Calculated properties

Task: estimate the harmonic transition-state theory on RPBE//rev-vdW-DF2 result for breakdown of CCC already adsorbed on molybdenum (321) into C2* and adsorbed C.
Answer: log10 of the forward rate constant in s⁻¹ at 200 °C 8.7, log10 of the forward rate constant in s⁻¹ at 300 °C 9.5, log10 of the forward rate constant in s⁻¹ at 400 °C 10.1 and lg(k_rev/s⁻¹) at 300 °C, site-normalised, unit coverages 4.6

Task: estimate the harmonic transition-state theory on RPBE//rev-vdW-DF2 result for the reaction Rh(cyclo[CH2CHCHCHCHCH])(MeCp)* → Rh(MeCp)* + cyclo[CH2CHCHCHCHCH]* on Rh(211) (remark: a bond is so stretched that an adsorbate may be little more than its pieces).
Answer: log10 of the forward rate constant in s⁻¹ at 200 °C 9.8, log10 of the forward rate constant in s⁻¹ at 300 °C 10.4 and log10 of the forward rate constant in s⁻¹ at 400 °C 10.9

Task: estimate the harmonic transition-state theory on r2SCAN+rVV10//rev-vdW-DF2 result for the reaction Ru(CH3C(CH)C(CH2)CH3)(CO)3* → Ru(CO)3* + CH3C(CH)C(CH2)CH3* on Ru(10-11) (remark: the same calculation in rev-vdW-DF2 missed its lab check on barriers).
Answer: log10 of the forward rate constant in s⁻¹ at 200 °C 10.3, log10 of the forward rate constant in s⁻¹ at 300 °C 10.5 and log10 of the forward rate constant in s⁻¹ at 400 °C 10.7

Q: What does harmonic transition-state theory on rev-vdW-DF2 give for the reaction N2H4* → NH2NH* + H* on Ir(111) precovered with 3.9 NH per nm² (1.03 nm² cell) (remark: this method missed its lab check on clean surfaces' barriers; the layer has a lower arrangement that the search missed; the search may have missed a lower arrangement of the layer)?
A: The log10 of the forward rate constant in s⁻¹ at 200 °C is 6.5, the log10 of the forward rate constant in s⁻¹ at 300 °C is 7.4, the log10 of the forward rate constant in s⁻¹ at 400 °C is 8.1 and the lg(k_rev/s⁻¹) at 300 °C, site-normalised, unit coverages is 8.1.